| Crystal | Space group | Case | Theory | Remark | Result |
|---|---|---|---|---|---|
| diamond cubic silicon | Fd-3m, No. 227 | Rh at a substitutional site, q = +1, defect density 1×10²⁰ cm⁻³, without phonon-carrier scattering | HSE06 (partly with r²SCAN force constants) + T-matrix and Boltzmann transport | the same calculation in r2SCAN missed its lab check on dopants that give free carriers; from a small supercell, whose images affect the defect strongly | drop in κ_lat at T = 300 K 54 %; increase in inverse thermal conductivity at 300 K 6.8 m K/kW |
| cleavage reaction N2H4(a) → 2 NH2(a) on the NH-covered Ir(111) facet (7.8 NH per square nanometre) | - | surface cell area 1.03 nm² | harmonic transition-state theory on r²SCAN+rVV10//rev-vdW-DF2 | the same calculation in rev-vdW-DF2 missed its lab check on clean surfaces' barriers; the barrier may be too high, as the path starts above the reactants' lowest state; the layer rearranges into a higher form than its reference, and a lower one may exist; any barrier to entering the layer is left out | log10 of the reactive uptake coefficient at 300 °C, excluding site blocking by the layer -0.6 |
| β-AlLuB4 | - | at the r2SCAN equilibrium geometry, lattice constants ordered c < a < b | DFT-PBEsol | - | ρ₀λ product along a (constant mean free path approximation) 30.3 ×10⁻¹⁶ Ω m²; resistivity–mean free path product for transport along b, constant-λ approximation 41.8 ×10⁻¹⁶ Ω m²; c-axis ρ₀λ figure of merit in the constant-mean-free-path approximation 12.4 ×10⁻¹⁶ Ω m²; resistivity scaling figure of merit ρλ (constant-λ approximation, from orientation-averaged σ) 21.8 ×10⁻¹⁶ Ω m² |
| TS1 for Si–O bond cleavage in Si(OH)3-OSiH3 (SiO2 cluster model) by aqueous OH⁻ | - | 2 further explicit waters, etchant at 1 mol/L, associative path; at this point: Si-O forms | ωB97M-V/SMD//B3LYP-D4 | - | WBI(Si–O_leaving) 0.64; charge of the central Si in Knizia's intrinsic atomic orbital scheme 1.89 e; IAO charge q(O) of the leaving atom -1.04 e; Si-O Wiberg bond order (forming bond) 0.22 |
| the reaction CH3CH2CHC* → CH3CHCHC* + H* on Co/Si-terminated CoSi(100) | - | - | RPBE//rev-vdW-DF2 | not checked against measurements | reaction energy with each species adsorbed separately 0.32 eV |
| O-doped GaAs (F-43m, 6.25% of As sites substituted, 1.4×10²¹ cm⁻³) | - | periodic charge-neutral doping, pristine r2SCAN lattice constants, SOC not included | LAK on r²SCAN geometries | not checked against measurements; its carriers are neither clearly free nor bound; the conduction band edge is ill-defined | ΔEC on doping, lowest sublevel of the split edge -1.287 eV; spectral weight of the lowest CBM-derived level 52 %; energy shift on doping of the second-lowest component of the split conduction band minimum 0.719 eV; spectral weight of the first excited sublevel of the split conduction band minimum (CBM) 28 %; doping-induced shift of the third-lowest sublevel of the split conduction band edge 1.188 eV; spectral weight of the third-lowest level into which the conduction band edge splits 15 % |
| cubic yttrium(III) oxide | Ia-3, No. 206 | interstitial Mo | G0W0@r²SCAN + r²SCAN relaxation energies | a lower state may be missing; less sure for a partly filled d or f shell; the host's gap may be too narrow; not converged with the cell's size; not checked against measurements | donor level (0/+) above Ev 4.42 eV |
| clean Ge(001)-2×1 | - | neutral C atom on Ge's site, 1.28 nm² cell | r²SCAN+rVV10 | this method missed its lab check | ΔE(9→6), negative when favorable -0.07 eV |